Calculated properties

formula  functional  remark  vacancy-mediated migration barrier of substitutional Ga on Cu sites along [001], as an Ga–vacancy pair [eV]  vacancy-mediated migration barrier of substitutional Ga on Cu sites along [1-20], as an Ga–vacancy pair [eV]  migration activation energy Em of interstitial(cy) Ga parallel to [001] [eV]
Ga diffusion along the Σ5 (210)[001] symmetric tilt grain boundary in fcc Cu  DFT-PBEsol  the same calculation in r2SCAN missed its lab check  0.53  0.53  0.65